First-principles data

r²SCAN predicts that NbAl3 [I4/mmm] has a mean net Bader charge per Nb atom of -0.59 e and a mean net Bader charge per Al atom of 0.20 e.